Simulation summary

Within GGA-PBEsol, Nb2Ir6AlSi3 (I4mm) (remark: doubtful) is found to have an energy of mixing from NbIr3Al2 and NbIr3Si2 in the P4/mmm structure of -15.48 meV/atom.
Nb2Ir6Al3Si (I4mm) was studied in r²SCAN (remark: doubtful), where its energy of mixing from NbIr3Al2 and NbIr3Si2 in the P4/mmm structure equals -38.68 meV/atom.